First-principles data

Compound, Case, Theory, Remark, Result
(2×1)-reconstructed Si0.5Ge0.5(100) surface with one H bonded to each dimer atom and 4.9 HF per nm² added afterward, "recoil ejection of H from the surface, kick along the outward normal to the H atom, which has 1 H-Ge bond to the surface and lies 0.91 Å below the highest atom, 1.22 nm² cell at 0 K", RPBE on r2SCAN geometries, not checked against measurements, energy to remove a neutral H atom to infinity without relaxation 3.24 eV
pristine AlN(10-10), "etch step *AlCl + HCl(g) → *AlCl-Cl + H (on 1 N), where Cl is shared with Al (HCl splitting its H-Cl bond; once the site has reacted with 1 HCl), 0.93 nm² cell", r2SCAN+rVV10, not checked against measurements, reactant adsorption energy (negative if bound) -0.96 eV